First-principles data

r2SCAN run on near-interface dangling-bond defect on a C atom bonded to three Si atoms, in SiO₂ on the polar (0001)/(000-1) surfaces of 4H-SiC, 0.8 Å into the 4H-SiC from interface 2, the C face, (000-1), of 4H-SiC against SiO2, total charge +1, reaction: among the atoms of C-H + H in a bond of the channel, a step that breaks C-H and Si-H and forms C-H and C-Si (remark: one path at one site in one model; the same calculation in HSE06 missed its lab check) finished: relative energy of the initial state, referenced to the neutral dangling bond, gas-phase H₂ and a 4H-SiC VBM hole = -1.50 eV